DFT results

According to r2SCAN meta-GGA, anatase TiO2 (I41/amd) with F on 1.56% of the O sites (9.1×10²⁰ cm⁻³) (periodic array of neutral dopants, at the undoped r2SCAN lattice, no spin-orbit coupling) (remark: the same calculation in HSE06 missed its lab check) has a calculated bandgap shift of the undoped host with the same number of added electrons and a uniform compensating background of 0.042 eV, a m*_opt (undoped host + jellium, same electron concentration) of 0.880 m_e and an unscreened ω_p of the jellium-compensated pristine host at equal electron concentration of 1.20 eV. At the TASK on r²SCAN geometries level, wz-CdSe (P6_3mc) with 1.39% In substitution on the Cd sublattice, 2.4×10²⁰ cm⁻³ (periodically repeated neutral impurity, at the pure host's r2SCAN+rVV10 lattice constants, SOC not included) (remark: the same calculation in HSE06 missed its lab check) shows a calculated bandgap shift of the undoped host with the same number of added electrons and a uniform compensating background of -0.020 eV, an absorption-edge upshift ΔE (undoped host + jellium, same electron concentration n) of 0.759 eV, a m*_opt (undoped host + jellium, same electron concentration) of 0.274 m_e and an unscreened ω_p of the jellium-compensated pristine host at equal electron concentration of 1.11 eV. According to r2SCAN meta-GGA, InSb (F-43m) with Cd on 1.56% of the In sites (2.3×10²⁰ cm⁻³) (periodic array of neutral dopants, at the undoped r2SCAN+rVV10 lattice, no spin-orbit coupling) (remark: the same calculation in HSE06 missed its lab check) has a calculated hole-induced band gap change in the pristine host (jellium model, equal carrier density) of 0.002 eV, an increase in the optical gap ΔE_g,opt (undoped host, equal hole density in jellium) of 0.259 eV, a hole optical effective mass (undoped host, same hole concentration, jellium background) of 0.365 m_e and an unscreened plasma frequency ħω_p (undoped host, same hole density, compensating jellium) of 0.922 eV. At the TASK on r²SCAN geometries level, heavily Cl-doped GaN (P6₃mc) at a doping level of 6.1×10²⁰ cm⁻³ (1.39% of N replaced) (neutral dopants in a periodic supercell, undoped r2SCAN lattice parameters, without SOC) (remark: the same calculation in HSE06 missed its lab check) shows a calculated bandgap shift of the undoped host with the same number of added electrons and a uniform compensating background of -0.048 eV, an absorption-edge upshift ΔE (undoped host + jellium, same electron concentration n) of 1.477 eV, a m*_opt (undoped host + jellium, same electron concentration) of 0.444 m_e and an unscreened ω_p of the jellium-compensated pristine host at equal electron concentration of 1.95 eV.